1. Mg3HgRhNi in #5: DFT-PBEsol ΔE_f -0.2 eV atom⁻¹
2. ScIn2AlO6 in #12: DFT-HSE06 ΔE_f -2.5 eV atom⁻¹
3. BaMgAg2Au in #44: DFT-r2SCAN ΔE_f -0.4 eV atom⁻¹
4. AgScSO5 in #15: DFT-r2SCAN ΔE_f -2.0 eV atom⁻¹
5. TiCu2Al3 in #123: PET-OMat-S (machine-learned potential) ΔE_f -0.3 eV atom⁻¹
6. Al2InB2As5 in Cm: PET-MAD-S 1.6 (machine-learned potential) ΔE_f -0.2 eV atom⁻¹
7. Rb2NaInBr4 in #10: vdW-DF2 ΔE_f -1.8 eV atom⁻¹
8. WC-type VN in #187: rev-vdW-DF2 ΔE_f -1.4 eV atom⁻¹ [measured: VN (B1, Fm-3m): formation enthalpy = -217.3 kJ/mol]
9. Al2BN2P in Imm2: DFT-PBEsol ΔE_f -0.9 eV atom⁻¹
10. Sc4In2C in #139: MACE-MPA-0 (machine-learned potential) ΔE_f -0.5 eV atom⁻¹
11. Sr2F2ClBr in #99: PET-MAD-S 1.6 (machine-learned potential) ΔE_f -3.5 eV atom⁻¹
12. HgGaBr in P3m1: rev-vdW-DF2 ΔE_f -0.5 eV atom⁻¹
13. Mn5Hg2S6Se in #44: PET-OMat-S (machine-learned potential) (remark: not the ground state) ΔE_f -0.4 eV atom⁻¹
14. InAlPBi in P-4m2: DFT-PBEsol ΔE_f 0.0 eV atom⁻¹
15. Ti2Nb3N5 in #187: DFT-r2SCAN (remark: doubtful) ΔE_f -1.4 eV atom⁻¹
16. Zr4C3N in #123: DFT-HSE06 (remark: doubtful: it includes the strain energy of another functional's geometry) ΔE_f -1.3 eV atom⁻¹